Calculated properties

| crystal | symmetry | system | method | remark | ΔE$_b$ for electron capture, q = +2 (classical, from potential energy curves along the configuration coordinate) [eV] | Marcus barrier for electron capture in charge state +2 [eV] |
|---|---|---|---|---|---|---|
| monoclinic hafnium oxide | P2$_1$/c | complex of H at an interstitial site and a C atom occupying an O lattice site (H$_{\mathrm{i}}$–C$_{\mathrm{O}}$), O site, CN = 3 (Hf), d$_{avg}$ = 2.08 Å, M = 1 μB (q = +2), 0 μB (q = +1) | HISS | it has rearranged away from the named sites; one charge is never the lowest (negative U); such barriers missed their lab check, and real ones can be far lower | 1.37 | 1.09 |